We ran DFT-r2SCAN on a Sb atom occupying a Bi lattice site in rhombohedral Bi$_6$O$_{12}$Te [R$\bar{3}$, #148] (1 in 12) and found that its substitution energy is -0.07 eV.
We ran PBEsol+DMFT on YRh2B2C [I4/mmm] and found that its largest lasting moment of a d shell in the paramagnet is 0.000 μB, its largest instantaneous moment of a d shell is 1.226 μB and its mass enhancement of the quasiparticles is 1.060.
When Pd3Au3Ag3In4Sn2 [R3] is calculated with DFT-r2SCAN (remark: doubtful: the k-mesh, or the interpolation on it, may be too coarse), the lattice constant a is 7.833 Å and the lattice constant c is 17.02 Å.
When a rhombohedral CuIrSrZn(11$\bar{2}$0) slab [R3m, #160] (10.7 Å film) is calculated with DFT-r2SCAN, the work function is 3.48 eV.
When neutral interstitial Li in orthorhombic Al$_2$BaS$_2$Se$_2$ [Cccm, #66] (42-atom cell) is calculated with DFT-HSE06, the largest shift of a host atom is 0.118 Å.
When a rhombohedral MgS$_2$Sc(10$\bar{1}$0) slab [R$\bar{3}$m, #166] (10.4 Å film) is calculated with HSEsol, the calculated band gap is 0.00 eV.
We ran optB86b-vdW on a neutral Mg antisite on the Ni site in cubic AlMgNiRu [F$\bar{4}$3m, #216] (32-atom cell, from the pure elements) (remark: doubtful: it includes the strain energy of another functional's geometry) and found that its formation energy is 1.07 eV.
We ran DFT-PBEsol on a neutral Co antisite on the Ti site in tetragonal Al$_5$Co$_4$Ti [P4/mmm, #123] (40-atom cell) and found that its density of states within about 0.4 eV of the Fermi level is 0.570 states/eV per atom, its spin polarisation near the Fermi level is -2.81 %, its net spin moment of the cell is 1.899 μB and its largest spin moment on one atom is 1.230 μB.